formula & system & method & remark & passivation reaction energy (negative if exothermic) exchanging atoms with F2 molecules (Fermi level at mid-gap of 4H-SiC) [eV] & passivation reaction energy (negative if exothermic) from 2 HF, releasing H2 (Fermi level at mid-gap of 4H-SiC) [eV] \\
\hline
O vacancy with added 2 F near the interface of nitrided SiO2 on the polar faces of 4H-SiC & 0.9 Å from interface 1 on the nitrided amorphous SiO₂ side, Si face (0001) of 4H-SiC & HISS & one site in one model; not checked against measurements & -9.83 & -3.75 \\